Formula, Space group, Method, Remark, ΔH_f [eV atom⁻¹], measured
Bi2O2S, P-3m1, DFT-LDA, doubtful: it includes the strain energy of another functional's geometry, -1.17, -
CdB2GeO6, R-3, DFT-LDA, doubtful: it includes the strain energy of another functional's geometry, -2.30, -
ordered Hg0.4Zn0.6S0.6Te0.4, Cm, HSE06 hybrid DFT, -, -0.56, -
vanadium nickel silicide V2NiSi2, Immm, PET-OMat-S (machine-learned potential), -, -0.52, -
aluminum gallium boride Al2GaB6, R-3m, PET-OMat-S (machine-learned potential), -, 0.14, -
Mo3Al5 intermetallic, Cmmm, revTPSS, doubtful: it includes the strain energy of another functional's geometry, -0.15, -
BaNa2La, P4/mmm, HSE06 hybrid DFT, doubtful: it includes the strain energy of another functional's geometry, 0.23, -
Ti2CN, Pmmn, r2SCAN+SOC, -, -1.54, -
Ti2HfSn intermetallic, Cmcm, AM05, doubtful: it includes the strain energy of another functional's geometry, -0.35, -
yttrium rhodium silicide Y2RhSi, Amm2, DFT-LDA, -, -0.88, -
calcium zinc phosphide CaZn2P, Cm, PET-OMat-S (machine-learned potential), -, -0.42, -
Lu3GeSe2, Immm, HSE06 hybrid DFT, -, -1.63, -
B4AlPSb4, R3m, r2SCAN meta-GGA, -, 0.29, -
magnesium cadmium zinc sulfide MgCd3Zn3S7, R3m, DFT (PBEsol), -, -0.81, -
calcium zinc oxide CaZn5O6, C222, r2SCAN+D3(BJ)-ATM, doubtful: it includes the strain energy of another functional's geometry, -1.85, -
AlGa2B2P5, Cm, DFT-LDA, -, -0.31, -
CeTeCl, P4/nmm, SevenNet-l3i5 (machine-learned potential), -, -1.77, -
V2SiSb3, P-4m2, HSE06 hybrid DFT, doubtful: it includes the strain energy of another functional's geometry, -0.06, -
barium tin oxide Ba2Sn3O8, C2/m, DFT (PBEsol), -, -2.15, -
HfSe2I2, C2/m, HSE06+D3(BJ), -, -1.16, -
yttrium rhodium silicide Y2RhSi2, P4/mbm, r2SCAN+rVV10, -, -1.00, -
ordered Zr0.25Ti0.75C, Pmmm, r2SCAN meta-GGA, -, -0.98, -
strontium nitride SrN6, Fddd, r2SCAN meta-GGA, -, -0.23, formation enthalpy = 8.8 kJ/mol (298 K)
Mg3Ta2NbN6, C2/m, PET-OMat-S (machine-learned potential), -, -1.11, -